Relaxed structures from a DFT study of a Si dangling bond (backed by two Si and one Ge, a model of the Pb1 centre) near the interface of SiO2 on Si0.75Ge0.25(001) strained to Si

They can include metastable forms and reference structures, such as a clean host or a free molecule. Learned potentials proposed many of the starting structures, and made any amorphous part.

A reaction's end (Ge20H8NO69Si113, net moment 1 μB), relaxed in r2SCAN:
211
Lattice="10.8886 0 0 0 10.8886 0 0.5327 0.1803 30.2467" pbc="T T T"
O 2.837 8.206 0.145
O 8.343 2.711 0.24
Si 4.444 4.093 0.624
Si 1.685 7.103 0.585
Si 3.968 9.322 0.613
Si 1.307 1.293 0.709
Si 7.28 1.55 0.75
Si 9.452 3.785 0.834
Si 7.47 7.385 0.761
Si 9.171 9.099 0.755
Si 2.843 5.413 1.825
Si 5.599 8.214 1.944
Si 2.857 0.053 1.955
Si 8.334 5.531 1.968
Si 0.124 8.202 1.967
Si 5.711 2.759 2.05
Si 8.319 10.853 2.097
Si 0.061 2.619 2.174
Si 4.228 1.418 3.324
Si 1.513 4.092 3.308
Si 4.214 6.787 3.252
Si 1.488 9.574 3.332
Si 7.008 4.162 3.395
Si 9.711 6.82 3.375
Si 6.863 9.57 3.406
Si 9.624 1.298 3.522
Si 2.881 8.193 4.647
Si 2.883 2.783 4.702
Ge 5.541 5.464 4.74
Si 8.307 8.209 4.707
Ge 5.518 0.043 4.79
Si 8.32 2.78 4.783
Ge 0.151 5.432 4.759
Ge 0.139 10.842 4.835
Ge 1.52 1.43 6.148
Ge 1.535 6.87 6.126
Ge 6.945 6.87 6.14
Si 4.155 9.529 6.139
Ge 6.927 1.443 6.177
Si 4.185 4.109 6.153
Si 9.661 4.094 6.183
Si 9.612 9.511 6.186
Si 5.538 2.791 7.55
Si 2.865 5.485 7.538
Si 8.299 5.47 7.527
Si 5.545 8.227 7.526
Si 11.002 8.192 7.531
Si 2.842 10.91 7.529
Si 8.291 10.923 7.543
Si 11.014 2.764 7.559
Si 4.17 1.422 8.877
Si 9.625 1.417 8.915
Si 1.501 4.121 8.896
Si 6.926 4.13 8.9
Si 9.642 6.845 8.887
Si 4.197 6.873 8.908
Si 1.468 9.562 8.889
Si 6.909 9.578 8.894
Si 8.289 8.221 10.232
Ge 5.511 0.061 10.271
Si 2.864 2.792 10.274
Si 8.276 2.796 10.286
Ge 5.552 5.486 10.302
Ge 10.99 5.46 10.278
Si 2.844 8.248 10.271
Ge 10.98 10.912 10.296
Ge 1.498 1.442 11.683
Ge 6.864 1.472 11.699
Si 4.183 4.124 11.71
Si 9.613 4.134 11.696
Ge 1.5 6.861 11.677
Ge 6.96 6.888 11.697
Si 9.579 9.548 11.666
Si 4.15 9.611 11.691
Si 10.977 2.79 13.04
Si 10.934 8.182 13.017
Si 5.544 8.28 13.012
Si 8.193 10.903 13.007
Si 2.834 0.084 13.117
Si 2.87 5.494 13.09
Si 8.307 5.498 13.113
Si 5.516 2.839 13.163
Si 9.549 1.4 14.285
Si 1.398 9.536 14.328
Si 1.452 4.137 14.411
Si 4.266 6.918 14.39
Si 6.866 9.585 14.44
Si 4.142 1.484 14.545
Si 6.931 4.206 14.52
Si 9.622 6.895 14.496
Si 10.844 10.858 15.584
Si 2.818 8.249 15.661
Si 8.311 2.764 15.784
Si 8.267 8.29 15.826
Si 2.937 3.049 15.877
Ge 11.03 5.525 15.873
Ge 5.756 5.779 15.907
Ge 5.542 10.98 15.881
O 0.954 1.039 16.325
Si 9.986 3.778 17.105
Si 4.107 4.638 17.053
Si 1.809 6.719 17.094
Si 4.038 9.592 17.103
Si 9.392 9.87 17.104
Si 7.207 1.226 17.174
O 2.261 2.735 17.406
Si 0.758 2.132 17.497
Ge 7.119 7.07 17.517
O 2.983 5.706 17.62
O 8.321 0.117 17.65
H 3.131 10.466 17.905
O 4.674 3.797 18.322
O 1.169 7.456 18.388
O 10.073 9.225 18.446
O 6.649 2.006 18.494
Si 5.483 8.502 18.564
O 0.349 1.33 18.84
N 9.478 4.251 18.858
H 1.342 4.524 18.937
Si 6.006 3.373 19.116
O 7.051 4.569 19.089
O 9.664 6.707 19.183
Si 10.71 7.908 19.162
H 9.072 3.415 19.283
H 10.362 4.424 19.35
Si 8.296 5.705 19.29
O 5.995 9.82 19.438
O 4.814 7.491 19.674
Si 10.923 1.332 20.419
O 5.578 3.048 20.625
O 11.208 8.329 20.646
O 9.32 1.227 20.704
O 8.113 5.895 20.947
O 0.543 2.756 20.966
Si 5.706 10.327 20.957
O 4.623 0.632 21.103
O 0.75 10.945 21.111
Si 4.752 7.543 21.291
O 3.105 2.712 21.504
Si 4.619 2.185 21.579
O 1.706 4.99 21.602
O 7.075 10.916 21.553
O 3.228 7.221 21.718
Si 11.013 9.55 21.674
Si 8.617 0.287 21.843
O 5.168 9.036 21.782
Si 1.696 3.382 21.91
O 5.745 6.459 21.944
O 9.416 9.769 21.879
Si 7.212 5.867 22.292
Si 2.454 6.079 22.542
O 7.066 4.348 22.864
O 5.234 2.386 23.067
O 0.83 9.22 23.079
O 8.762 1.014 23.269
O 1.247 3.039 23.418
O 3.552 5.209 23.352
O 7.803 6.788 23.504
O 1.454 6.733 23.619
Si 6.236 3.384 23.868
H 1.78 3.348 24.158
Si 0.708 8.047 24.184
O 10.065 7.667 24.425
Si 8.149 1.163 24.75
O 7.211 2.476 24.781
O 5.387 4.301 24.9
Si 3.981 5.079 24.894
Si 8.628 7.114 24.858
O 7.291 10.716 25.125
O 2.785 4.201 25.562
O 4.114 6.538 25.558
O 1.348 8.55 25.564
O 9.399 1.391 25.75
O 8.781 5.732 25.708
O 7.967 8.256 25.82
O 5.474 8.807 25.954
Si 6.947 9.484 26.128
H 2.841 10.539 26.059
O 0.815 2.676 26.414
Si 4.589 7.633 26.655
Si 2.169 9.39 26.676
Si 10.21 2.208 26.878
Si 2.095 3.547 26.872
O 9.393 3.569 27.222
Si 9.023 5.153 27.199
O 3.286 8.361 27.287
O 3.191 2.588 27.563
O 5.361 4.13 27.649
O 6.997 10.132 27.629
O 5.451 6.815 27.767
O 1.146 9.937 27.808
O 1.704 4.75 27.868
O 10.252 6.001 27.867
O 5.448 1.42 27.95
O 7.667 5.362 28.05
O 10.399 1.171 28.114
Si 4.643 2.792 28.24
Si 6.084 5.428 28.327
Si 6.223 0.196 28.694
Si 0.622 5.529 28.78
Si 11.068 10.753 28.815
O 9.95 9.74 29.421
O 1.401 6.752 29.496
O 5.155 10.174 29.511
H 7.719 7.339 29.571
O 7.278 0.904 29.689
O 4.476 3.091 29.827
O 10.922 4.484 29.853
O 5.82 5.343 29.932
H 2.351 2.426 29.964
O 0.998 0.339 30.121

A reaction's end (Ge20H8NO69Si113, net moment 1 μB), relaxed in HSE06:
211
Lattice="10.8886 0 0 0 10.8886 0 0.5327 0.1803 30.2467" pbc="T T T"
O 2.813 8.218 0.162
O 8.316 2.738 0.263
Si 1.656 7.123 0.601
Si 3.933 9.339 0.636
Si 1.289 1.305 0.716
Si 4.419 4.131 0.658
Si 7.251 1.586 0.775
Si 9.431 3.806 0.843
Si 7.462 7.408 0.774
Si 9.157 9.13 0.759
Si 2.82 5.442 1.844
Si 5.583 8.231 1.941
Si 2.824 0.06 1.974
Si 8.32 5.552 1.977
Si 0.102 8.227 1.975
Si 5.689 2.787 2.071
Si 8.298 10.876 2.098
Si 0.046 2.635 2.171
Si 4.209 1.429 3.324
Si 1.501 4.1 3.306
Si 4.203 6.807 3.253
Si 1.47 9.583 3.346
Si 7 4.182 3.401
Si 9.699 6.836 3.374
Si 6.852 9.58 3.4
Si 9.613 1.312 3.516
Si 2.873 8.204 4.644
Si 2.873 2.794 4.697
Ge 0.142 5.441 4.747
Ge 5.531 5.482 4.736
Si 8.295 8.221 4.697
Ge 5.507 0.052 4.779
Si 8.313 2.791 4.773
Ge 0.124 10.857 4.836
Ge 1.517 1.439 6.142
Si 4.183 4.114 6.14
Ge 1.533 6.87 6.113
Ge 6.941 6.879 6.133
Si 4.152 9.535 6.127
Ge 6.926 1.446 6.159
Si 9.661 4.097 6.165
Si 9.603 9.513 6.175
Si 5.54 2.796 7.525
Si 11.012 2.775 7.544
Si 2.864 5.485 7.519
Si 8.303 5.468 7.501
Si 5.54 8.235 7.512
Si 10.998 8.191 7.507
Si 2.843 10.911 7.512
Si 8.289 10.925 7.524
Si 4.178 1.424 8.845
Si 9.632 1.415 8.884
Si 1.505 4.127 8.879
Si 6.943 4.121 8.866
Si 9.646 6.834 8.856
Si 4.194 6.872 8.88
Si 1.469 9.553 8.857
Si 6.913 9.578 8.872
Ge 5.521 0.069 10.242
Si 2.871 2.785 10.235
Ge 5.565 5.48 10.249
Si 2.839 8.24 10.241
Si 8.295 8.207 10.189
Si 8.294 2.789 10.253
Ge 11.001 5.47 10.264
Ge 10.987 10.905 10.257
Ge 1.518 1.421 11.64
Si 4.203 4.117 11.647
Ge 6.965 6.874 11.649
Si 9.589 9.527 11.611
Si 4.149 9.61 11.636
Ge 6.894 1.461 11.671
Si 9.642 4.109 11.662
Ge 1.499 6.876 11.679
Si 5.542 8.28 12.939
Si 11.005 2.752 13.004
Si 2.894 5.471 13.029
Si 8.323 5.48 13.044
Si 10.94 8.229 13.018
Si 8.22 10.861 12.957
Si 5.529 2.835 13.099
Si 2.848 10.951 13.08
Si 9.598 1.321 14.23
Si 1.523 4.08 14.345
Si 4.253 6.938 14.309
Si 6.958 4.181 14.439
Si 9.62 6.877 14.424
Si 1.4 9.588 14.361
Si 6.862 9.556 14.379
Si 4.192 1.447 14.473
Si 8.338 2.696 15.637
Si 2.819 8.243 15.633
Ge 11.048 5.475 15.707
Si 10.884 10.915 15.694
Si 3.008 2.971 15.829
Ge 5.764 5.797 15.77
Si 8.24 8.251 15.765
Ge 5.569 10.95 15.843
O 0.819 1.131 16.518
Si 9.983 3.736 16.88
Si 4.186 4.622 16.942
Si 1.791 6.645 16.976
Si 7.277 1.192 17.097
Si 3.971 9.652 17.068
Si 9.38 9.779 17.065
O 2.416 2.603 17.335
O 2.976 5.621 17.499
Ge 6.921 7.185 17.467
O 8.326 10.926 17.617
Si 0.808 2.337 17.694
H 3.02 10.574 17.749
O 4.985 4.031 18.241
O 1.069 7.207 18.332
O 6.724 2.017 18.392
O 9.927 8.93 18.372
H 1.561 4.643 18.554
Si 5.31 8.55 18.596
O 11.187 1.382 18.935
Si 6.246 3.418 19.034
N 1.213 3.824 19.038
O 7.521 4.435 19.111
O 9.59 6.344 19.112
Si 10.595 7.635 19.082
Si 7.999 5.986 19.322
O 5.926 9.792 19.495
H 2.011 3.51 19.584
H 0.479 4.114 19.672
O 4.668 7.51 19.706
Si 10.857 1.164 20.478
O 5.697 3.139 20.517
O 11.009 8.037 20.59
O 9.256 1.048 20.769
O 7.765 6.299 20.917
O 0.643 10.65 20.937
O 4.664 0.757 21.019
Si 5.591 10.33 20.987
O 0.556 2.404 21.331
O 3.161 2.844 21.297
Si 4.492 7.599 21.318
Si 4.68 2.313 21.447
Si 10.894 9.311 21.574
O 3 7.078 21.677
O 6.985 10.733 21.68
O 4.782 9.142 21.75
O 1.521 4.774 21.91
O 9.316 9.561 21.859
Si 8.552 10.986 21.885
Si 1.764 3.157 22.079
O 5.532 6.668 22.119
Si 7.025 6.109 22.353
Si 2.34 5.965 22.649
O 6.984 4.554 22.819
O 5.225 2.533 22.952
O 0.778 9.037 22.953
O 8.772 0.794 23.316
O 3.547 5.204 23.4
O 1.755 2.616 23.583
O 7.707 6.952 23.561
Si 6.236 3.486 23.787
O 1.415 6.655 23.768
Si 0.669 8.021 24.195
H 2.18 3.126 24.28
O 10.028 7.677 24.483
O 7.271 2.54 24.575
Si 8.121 1.177 24.73
O 5.401 4.302 24.91
Si 3.997 5.085 24.936
Si 8.566 7.207 24.912
O 7.174 10.831 25.209
O 1.324 8.671 25.498
O 2.81 4.204 25.612
O 4.134 6.547 25.582
O 9.351 1.46 25.736
O 8.679 5.816 25.746
O 7.952 8.38 25.858
O 5.441 8.84 25.993
H 2.849 10.598 26.09
Si 6.887 9.562 26.178
O 0.77 2.733 26.435
Si 4.553 7.662 26.678
Si 2.138 9.447 26.656
Si 10.162 2.256 26.875
Si 2.053 3.59 26.904
O 9.342 3.621 27.207
Si 8.961 5.2 27.217
O 3.221 8.376 27.257
O 3.122 2.633 27.635
O 5.292 4.177 27.679
O 6.935 10.178 27.684
O 5.399 6.856 27.809
O 1.098 9.978 27.778
O 1.648 4.818 27.854
O 10.19 6.039 27.89
O 5.391 1.47 27.983
O 10.346 1.199 28.093
O 7.608 5.383 28.073
Si 4.587 2.838 28.281
Si 6.029 5.466 28.359
Si 6.163 0.251 28.736
Si 0.57 5.568 28.792
Si 11.033 10.792 28.798
O 9.935 9.774 29.427
O 1.356 6.774 29.523
O 5.098 10.229 29.547
H 7.722 7.349 29.586
O 7.221 0.957 29.72
O 4.446 3.135 29.865
O 10.887 4.504 29.851
H 2.374 2.444 30.006
O 5.785 5.38 29.962
O 0.98 0.389 30.084

A reaction's end (Ge20H8NO69Si113, net moment 1 μB), relaxed in HSE06:
211
Lattice="10.8886 0 0 0 10.8886 0 0.5327 0.1803 30.2467" pbc="T T T"
O 2.818 8.218 0.157
O 8.325 2.738 0.257
Si 1.66 7.125 0.599
Si 3.939 9.336 0.639
Si 1.291 1.297 0.716
Si 4.401 4.14 0.652
Si 7.253 1.592 0.767
Si 9.44 3.805 0.845
Si 7.461 7.406 0.778
Si 9.154 9.127 0.758
Si 2.815 5.446 1.852
Si 5.584 8.229 1.948
Si 2.829 0.059 1.975
Si 8.325 5.551 1.977
Si 0.101 8.228 1.971
Si 5.684 2.795 2.056
Si 8.295 10.877 2.092
Si 0.052 2.633 2.171
Si 4.212 1.435 3.321
Si 1.502 4.1 3.311
Si 4.203 6.809 3.258
Si 1.471 9.583 3.345
Si 6.997 4.182 3.396
Si 9.701 6.84 3.374
Si 6.854 9.582 3.401
Si 9.611 1.311 3.511
Si 2.872 8.205 4.644
Si 2.876 2.796 4.698
Ge 0.141 5.441 4.748
Ge 5.532 5.482 4.739
Si 8.298 8.224 4.696
Ge 5.507 0.054 4.778
Si 8.31 2.79 4.765
Ge 0.122 10.859 4.834
Ge 1.515 1.444 6.143
Si 4.184 4.115 6.145
Ge 1.535 6.869 6.117
Ge 6.944 6.884 6.137
Si 4.149 9.535 6.126
Ge 6.928 1.447 6.161
Si 9.656 4.095 6.16
Si 9.604 9.514 6.178
Si 5.54 2.794 7.527
Si 11.004 2.781 7.542
Si 2.866 5.484 7.526
Si 8.302 5.462 7.498
Si 5.535 8.238 7.513
Si 10.996 8.189 7.508
Si 2.835 10.904 7.505
Si 8.289 10.923 7.526
Si 4.166 1.421 8.832
Si 9.624 1.426 8.882
Si 1.498 4.128 8.88
Si 6.948 4.118 8.867
Si 9.643 6.829 8.852
Si 4.191 6.879 8.888
Si 1.474 9.545 8.858
Si 6.91 9.578 8.873
Ge 5.499 0.064 10.229
Si 2.865 2.779 10.217
Ge 5.565 5.475 10.243
Si 8.29 8.196 10.173
Ge 10.982 10.905 10.238
Si 8.288 2.788 10.257
Ge 10.998 5.474 10.265
Si 2.838 8.243 10.25
Ge 1.527 1.407 11.627
Si 4.193 4.108 11.626
Si 9.58 9.523 11.579
Ge 6.852 1.47 11.663
Si 9.644 4.107 11.664
Ge 1.5 6.877 11.696
Ge 6.965 6.875 11.652
Si 4.148 9.61 11.652
Si 5.528 8.264 12.95
Si 8.158 10.813 12.884
Si 11.016 2.741 12.979
Si 2.909 5.446 13.019
Si 8.327 5.476 13.041
Si 10.932 8.268 12.996
Si 5.471 2.835 13.1
Si 2.858 10.956 13.094
Si 9.555 1.272 14.093
Si 1.581 4.03 14.333
Si 4.246 6.91 14.323
Si 6.925 4.171 14.405
Si 9.632 6.909 14.391
Si 6.866 9.531 14.383
Si 1.425 9.578 14.367
Si 4.164 1.463 14.528
Si 8.301 2.612 15.513
Ge 0.285 5.536 15.592
Si 10.784 10.864 15.567
Si 2.815 8.211 15.657
Ge 5.741 5.757 15.791
Si 8.236 8.226 15.782
Ge 5.57 10.937 15.84
Si 2.991 2.981 15.933
O 0.481 1.338 16.322
Si 9.625 4.144 16.612
Si 7.282 1.185 17.082
Si 4.194 4.62 17.052
Si 1.82 6.624 17.059
Si 3.971 9.641 17.062
Si 9.374 9.764 17.063
H 8.657 5.059 17.238
O 2.276 2.609 17.461
Ge 6.904 7.167 17.495
O 2.986 5.606 17.605
O 8.368 10.957 17.618
Si 0.82 2.009 17.705
H 3.013 10.572 17.73
N 10.524 3.369 18.073
O 5.046 4.057 18.333
O 6.829 2.076 18.374
O 1.061 7.207 18.377
O 9.953 8.965 18.388
H 10.999 4.118 18.581
Si 5.309 8.567 18.606
H 9.81 3.027 18.72
O 0.519 1.014 18.915
Si 6.323 3.433 19.09
Si 10.616 7.688 19.137
O 7.6 4.445 19.234
O 9.602 6.404 19.209
Si 8.007 6.032 19.399
O 5.936 9.832 19.465
O 4.678 7.559 19.749
Si 11.026 1.131 20.489
O 5.828 3.08 20.568
O 11.066 8.149 20.621
O 9.417 1.09 20.739
O 0.697 2.569 20.938
O 4.684 0.758 21.041
O 7.77 6.351 20.988
Si 5.665 10.372 20.967
O 0.792 10.725 21.176
O 3.269 2.917 21.26
Si 4.543 7.658 21.364
Si 4.741 2.315 21.469
O 7.085 10.838 21.556
O 1.62 4.927 21.658
Si 10.967 9.357 21.686
Si 1.817 3.315 21.843
O 3.03 7.247 21.762
O 4.947 9.173 21.793
Si 8.631 0.19 21.863
O 9.39 9.653 21.914
O 5.515 6.643 22.143
Si 7.012 6.114 22.408
Si 2.358 6.033 22.59
O 6.996 4.553 22.854
O 5.252 2.517 22.987
O 0.802 9.02 23.068
O 8.763 0.936 23.274
O 1.552 2.788 23.336
O 3.519 5.212 23.353
O 7.651 6.966 23.625
O 1.366 6.589 23.727
Si 6.235 3.494 23.827
H 1.968 3.208 24.095
Si 0.653 7.938 24.251
O 10.001 7.617 24.479
Si 8.125 1.203 24.729
O 7.253 2.561 24.652
O 5.365 4.33 24.902
Si 3.954 5.103 24.899
Si 8.543 7.191 24.959
O 7.215 10.81 25.156
O 4.097 6.567 25.545
O 2.766 4.217 25.558
O 1.294 8.502 25.597
O 9.363 1.446 25.73
O 8.646 5.795 25.779
O 7.98 8.386 25.901
O 5.464 8.833 25.947
H 2.766 10.523 25.988
Si 6.9 9.57 26.163
O 0.771 2.721 26.396
Si 4.574 7.661 26.646
Si 2.125 9.39 26.666
Si 10.175 2.243 26.872
Si 2.046 3.592 26.866
O 9.354 3.602 27.214
Si 8.961 5.178 27.245
O 3.271 8.391 27.268
O 3.126 2.644 27.588
O 5.302 4.17 27.666
O 5.436 6.841 27.75
O 6.923 10.21 27.653
O 1.638 4.81 27.829
O 1.119 9.96 27.794
O 10.192 6.03 27.894
O 5.37 1.47 27.987
O 10.372 1.184 28.082
O 7.619 5.348 28.116
Si 4.575 2.845 28.271
Si 6.033 5.457 28.353
Si 6.158 0.259 28.734
Si 0.58 5.561 28.789
Si 11.042 10.776 28.806
O 9.933 9.764 29.419
O 1.375 6.765 29.511
O 5.114 10.221 29.547
H 7.713 7.35 29.59
O 7.226 0.97 29.703
O 4.415 3.155 29.849
O 10.899 4.499 29.849
O 5.749 5.399 29.947
H 2.362 2.42 29.982
O 0.974 0.373 30.099
